First-principles data

According to r2SCAN+rVV10, La2Ru2I (space group P63/mmc) has a real part of the dielectric function at 633 nm of 6.8 and an imaginary dielectric function ε2(633 nm) of 15.
At the DFT-r2SCAN level, Ca2Mg2Zn (space group #15) shows a real part of the dielectric function at 633 nm of -14 and an imaginary dielectric function ε2(633 nm) of 9.0.
According to DFT-r2SCAN, Ir2PdZn6 (space group #162) has a real part of the dielectric function at 633 nm of -7.8 and an imaginary dielectric function ε2(633 nm) of 12.
At the DFT-r2SCAN level, Ti3TaMo8 (space group Immm) shows a real part of the dielectric function at 633 nm of 0.30 and an imaginary dielectric function ε2(633 nm) of 30.
According to DFT-r2SCAN, La2PdSi3 (space group #69) has a real part of the dielectric function at 633 nm of 4.5 and an imaginary dielectric function ε2(633 nm) of 18.
According to DFT-r2SCAN, AgGaAl (space group #12) has a real part of the dielectric function at 633 nm of -18 and an imaginary dielectric function ε2(633 nm) of 33.
At the DFT-r2SCAN level, Sr3W2N6 (space group #139) shows a real part of the dielectric function at 633 nm of 8.7 and an imaginary dielectric function ε2(633 nm) of 3.6.
At the r2SCAN+rVV10 level, SrSbAs (space group P21/m) shows a real part of the dielectric function at 633 nm of 4.9 and an imaginary dielectric function ε2(633 nm) of 6.5.
At the r2SCAN+rVV10 level, La2YSe3 (space group #164) shows a real part of the dielectric function at 633 nm of -2.5 and an imaginary dielectric function ε2(633 nm) of 2.7.
At the DFT-r2SCAN level, Hf3Rh (space group #123) shows a real part of the dielectric function at 633 nm of -1.1 and an imaginary dielectric function ε2(633 nm) of 23.
According to DFT-r2SCAN, LiMg2Ir (space group #225) has a real part of the dielectric function at 633 nm of -12 and an imaginary dielectric function ε2(633 nm) of 19.
At the DFT-r2SCAN level, RhAu3Zn7 (space group Cmcm) shows a real part of the dielectric function at 633 nm of -14 and an imaginary dielectric function ε2(633 nm) of 15.
According to DFT-r2SCAN, V12Rh3Ga (space group Pmmm) has a real part of the dielectric function at 633 nm of -9.9 and an imaginary dielectric function ε2(633 nm) of 40.
According to DFT-r2SCAN, AgIn (space group #11) has a real part of the dielectric function at 633 nm of -24 and an imaginary dielectric function ε2(633 nm) of 21.
According to DFT-r2SCAN, Sc2Ti2C3 (space group #12) has a real part of the dielectric function at 633 nm of 4.1 and an imaginary dielectric function ε2(633 nm) of 13.
According to DFT-r2SCAN, YMgPt2Ga2 (space group #164) has a real part of the dielectric function at 633 nm of -7.1 and an imaginary dielectric function ε2(633 nm) of 8.9.
According to DFT-r2SCAN, YSc2Au4Zn (space group R-3m) has a real part of the dielectric function at 633 nm of -11 and an imaginary dielectric function ε2(633 nm) of 12.
According to DFT-r2SCAN, TiIr2Cu (space group P4/mmm) has a real part of the dielectric function at 633 nm of 18 and an imaginary dielectric function ε2(633 nm) of 43.
According to DFT-r2SCAN, V2WPd (space group #65) has a real part of the dielectric function at 633 nm of -0.16 and an imaginary dielectric function ε2(633 nm) of 30.
At the DFT-r2SCAN level, NdIrGe (space group #62) shows a real part of the dielectric function at 633 nm of 0.11 and an imaginary dielectric function ε2(633 nm) of 14.
According to DFT-r2SCAN, Pd12PtIn3 (space group #123) has a real part of the dielectric function at 633 nm of -8.2 and an imaginary dielectric function ε2(633 nm) of 18.
According to DFT-r2SCAN, Ag6GaSb (space group #123) has a real part of the dielectric function at 633 nm of -11 and an imaginary dielectric function ε2(633 nm) of 11.
According to DFT-r2SCAN, Ca2Zn6Sn3 (space group P-62m) has a real part of the dielectric function at 633 nm of 16 and an imaginary dielectric function ε2(633 nm) of 23.
According to DFT-r2SCAN, HoAl3 (space group #166) has a real part of the dielectric function at 633 nm of -0.27 and an imaginary dielectric function ε2(633 nm) of 33.
According to DFT-r2SCAN, Ti10NiSb5 (space group #97) has a real part of the dielectric function at 633 nm of 0.97 and an imaginary dielectric function ε2(633 nm) of 14.
At the DFT-r2SCAN level, HfTaFe2 (space group #123) shows a real part of the dielectric function at 633 nm of 6.9 and an imaginary dielectric function ε2(633 nm) of 25.
According to DFT-r2SCAN, CrRh2Pd (space group #166) has a real part of the dielectric function at 633 nm of -15 and an imaginary dielectric function ε2(633 nm) of 30.
According to DFT-r2SCAN, Sr2Pd4GaSn3 (space group P-4m2) has a real part of the dielectric function at 633 nm of -12 and an imaginary dielectric function ε2(633 nm) of 9.0.
According to DFT-r2SCAN, Ca5Pd (space group Pmma) has a real part of the dielectric function at 633 nm of -8.4 and an imaginary dielectric function ε2(633 nm) of 5.0.
At the DFT-r2SCAN level, MoRu6Al5 (space group #71) shows a real part of the dielectric function at 633 nm of 11 and an imaginary dielectric function ε2(633 nm) of 18.
According to DFT-r2SCAN, ScRuPtZn (space group #47) has a real part of the dielectric function at 633 nm of 9.4 and an imaginary dielectric function ε2(633 nm) of 23.
According to DFT-r2SCAN, CoPtP (space group #129) has a real part of the dielectric function at 633 nm of 4.9 and an imaginary dielectric function ε2(633 nm) of 14.